First-principles data

When a short-circuited TiN(111)/Hf0.5Zr0.5O2(001)/TiN(111) capacitor with a polar Pca2_1 film and N-terminated electrodes (6 cation planes (ordered alloy), rock-salt TiN under strain to fit the film, abrupt single-domain interfaces, polarization taken relative to cubic fluorite, planes counted from the interface P is pointing away from) is calculated with r2SCAN+rVV10 (remark: not checked against measurements; an electrode reconstructed), the density of states at the Fermi level in cation plane 1 is 0.00018 per eV per cation, the density of states at the Fermi level in cation plane 2 is 9.7e-06 per eV per cation, the density of states at the Fermi level in cation plane 3 is 4e-06 per eV per cation, the density of states at the Fermi level in cation plane 4 is 3.2e-05 per eV per cation, the density of states at the Fermi level in cation plane 5 is 0.00028 per eV per cation and the density of states at the Fermi level in cation plane 6 is 0.0043 per eV per cation.

We ran r2SCAN+rVV10 on a shorted capacitor of polar (Pca21) ZrO2 (001) between Ti-ended TiN(111) electrodes (8 cation planes thick, rock-salt TiN strained to fit the film, abrupt single-domain model, polarization counted from cubic fluorite, with 1 O added for each outermost cation at its top interface, polarized away from the top interface, planes counted from the interface that the polarization points away from) (remark: not checked against measurements) and found that its density of states at the Fermi level in cation plane 1 is 0.021 per eV per cation, its density of states at the Fermi level in cation plane 2 is 0.0015 per eV per cation, its density of states at the Fermi level in cation plane 3 is 0.00012 per eV per cation, its density of states at the Fermi level in cation plane 4 is 0.00010 per eV per cation, its density of states at the Fermi level in cation plane 5 is 0.00050 per eV per cation and its density of states at the Fermi level in cation plane 6 is 0.0070 per eV per cation.

We ran r2SCAN+rVV10 on a wurtzite Al0.86Sc0.14N(0001) capacitor with Ti(0001) electrodes under short-circuit boundary conditions (film 8 cation planes thick, ordered alloy, zigzag chains of the rarer cation, hcp Ti coherently strained to the film, one domain, plane 1 next to the interface the polarization points away from) (remark: not checked against measurements; an interface reacted) and found that its density of states at the Fermi level in cation plane 1 is 0.041 per eV per cation, its density of states at the Fermi level in cation plane 2 is 0.0030 per eV per cation, its density of states at the Fermi level in cation plane 3 is 0.00044 per eV per cation, its density of states at the Fermi level in cation plane 4 is 4.8e-05 per eV per cation, its density of states at the Fermi level in cation plane 5 is 6e-05 per eV per cation and its density of states at the Fermi level in cation plane 6 is 0.00064 per eV per cation.

When a shorted capacitor of polar (Pca21) ZrO2 (111) between Ru(0001) electrodes (6 cation planes thick, hcp Ru strained to fit the film, abrupt single-domain model, polarization counted from cubic fluorite, with 1/2 O removed and 1/2 N added for each outermost cation at its top interface, polarized toward the top interface, planes counted from the interface that the polarization points away from) is calculated with r2SCAN+rVV10 (remark: not checked against measurements), the density of states at the Fermi level in cation plane 1 is 0.083 per eV per cation, the density of states at the Fermi level in cation plane 2 is 0.0046 per eV per cation, the density of states at the Fermi level in cation plane 3 is 0.00027 per eV per cation, the density of states at the Fermi level in cation plane 4 is 0.00027 per eV per cation, the density of states at the Fermi level in cation plane 5 is 0.0058 per eV per cation and the density of states at the Fermi level in cation plane 6 is 0.094 per eV per cation.